Calculated properties

Task: estimate the DFT (PBEsol) result for monoclinic VMo₂NbO₈ (P2/m).
Answer: DOS within ~0.4 eV of EF 0.562 states/eV per atom

Task: estimate the DFT-LDA result for orthorhombic Ti₃VN₂ (Imma).
Answer: DOS within ~0.4 eV of EF 0.590 states/eV per atom

Task: estimate the HSEsol result for triclinic Co₂NiIr₂Al₅ (P1̄) (P1̄ configuration) (remark: doubtful: a missing or small moment may come from starting with too little spin, or none).
Answer: DOS within ~0.4 eV of EF 0.271 states/eV per atom

Task: estimate the BEEF-vdW result for tetragonal Sc₂Cu₉Ga (P4/mmm).
Answer: DOS within ~0.4 eV of EF 0.583 states/eV per atom

Task: estimate the r2SCAN meta-GGA result for rhombohedral Ti₃Nb₄N₇ (R3̄m) (at a pressure of 6 GPa).
Answer: DOS within ~0.4 eV of EF 0.430 states/eV per atom

Q: What does r²SCAN+rVV10 give for trigonal Nb₃SnS₅Se₃ (P3m1) (at a pressure of 0.5 GPa)?
A: The DOS within ~0.4 eV of EF is 0.484 states/eV per atom.

Q: What does r2SCAN meta-GGA give for rhombohedral Ca₂LaAg₂Ga₇ (R3̄m) (same cell size and shape as Ca₂LaAg₂Al₇)?
A: The DOS within ~0.4 eV of EF is 0.356 states/eV per atom.

Q: What does r²SCAN-L give for tetragonal MgZrPd₂ (P4/mmm)?
A: The DOS within ~0.4 eV of EF is 0.767 states/eV per atom.